the reaction Ru(C2H5)Cp(CO)2* → Ru(C2H5)Cp(CO)* + CO* on Ru(10-15) precovered with 4.1 C2H5 per nm² (cell cross-section 1.69 nm^2) was studied in harmonic transition-state theory on RPBE//rev-vdW-DF2 (remark: may be too fast, as any rise to the separated fragments isn't counted; the reactant is unbound in this method, so this means little), where its log10 of the forward rate coefficient in s⁻¹ at 200 °C equals 10.1, its log10 of the forward rate coefficient in s⁻¹ at 300 °C equals 10.6 and its log10 of the forward rate coefficient in s⁻¹ at 400 °C equals 11.0.

the reaction MoO2I2* → MoOI2* + O* on Mo(110) precovered with 3.6 C2H5 per nm² (1.12 nm² cell) was studied in harmonic transition-state theory on rev-vdW-DF2 (remark: this method missed its lab check on clean surfaces' barriers; the layer rearranges into a higher form than its reference, and a lower one may exist; may be too fast, as any rise to the separated fragments isn't counted), where its log10 of the forward rate coefficient in s⁻¹ at 200 °C equals 6.0, its log10 of the forward rate coefficient in s⁻¹ at 300 °C equals 7.2, its log10 of the forward rate coefficient in s⁻¹ at 400 °C equals 8.0 and its log10(reaction probability per collision from the gas) at 300 °C, site blocking by the layer ignored equals 0.0.

Within harmonic transition-state theory on RPBE//rev-vdW-DF2, the surface reaction cyclo[C(CH2CH3)(O)CHCCCH](a) → CH3CH2C(O)CHCCCH(a) on the Ir(100) facet is found to have a log10 of the forward rate coefficient in s⁻¹ at 200 °C of 5.2, a log10 of the forward rate coefficient in s⁻¹ at 300 °C of 6.7, a log10 of the forward rate coefficient in s⁻¹ at 400 °C of 7.8 and a lg(k_rev/s⁻¹) at 300 °C of 2.6.

Rh(CH2CHCH2)(CO)2* dissociation into Rh(CH2CHCH2)(CO)* and CO* on Rh(100) was studied in harmonic transition-state theory on rev-vdW-DF2 (remark: this method missed its lab check on barriers; it probably has a faster way to split), where its log10 of the forward rate coefficient in s⁻¹ at 200 °C equals 12.2, its log10 of the forward rate coefficient in s⁻¹ at 300 °C equals 12.4, its log10 of the forward rate coefficient in s⁻¹ at 400 °C equals 12.6, its log₁₀(k_−1/s⁻¹), reverse step, per site with θ = 1 for each reacting adsorbate, T = 300 °C equals 9.3 and its log10 of the reaction probability per incident gas molecule at 300 °C equals 0.0.

the reaction Ni(tmeda)Cl2* + Al(CH3)2Cl* → Ni(tmeda)Cl* + Al(CH3)2Cl2* on Al-terminated Ni2Al3(10-11) (tmeda: tetramethylethylenediamine) was studied in harmonic transition-state theory on r2SCAN+rVV10//rev-vdW-DF2 (remark: the same calculation in rev-vdW-DF2 missed its lab check on barriers; only an estimate, as no saddle converged; further bonds break past the saddle), where its log10(k_f/s⁻¹) at 200 °C, per site at unit coverages equals 8.2, its log10(k_f/s⁻¹) at 300 °C, per site at unit coverages equals 8.9, its log10(k_f/s⁻¹) at 400 °C, per site at unit coverages equals 9.5 and its log₁₀(k_−1/s⁻¹), reverse step, per site with θ = 1 for each reacting adsorbate, T = 300 °C equals 5.4.

the step MoF6* + SiI3* → MoF5* + SiFI3* on the Si-terminated (10-11) facet of hexagonal MoSi2 was studied in harmonic transition-state theory on r2SCAN+rVV10//rev-vdW-DF2 (remark: the same calculation in rev-vdW-DF2 missed its lab check on barriers; the surface itself rearranges; an adsorbate has partly split; a much lower path may exist; only an estimate, as no saddle converged; further bonds break past the saddle), where its log10(k_f/s⁻¹) at 200 °C, per site at unit coverages equals -12.7, its log10(k_f/s⁻¹) at 300 °C, per site at unit coverages equals -8.4 and its log10(k_f/s⁻¹) at 400 °C, per site at unit coverages equals -5.4.